Computed values

r2SCAN run on rhombohedral Y2NO (space group R-3m, #166), constrained to the Sc2NO lattice finished: calculated bandgap energy = 0.00 eV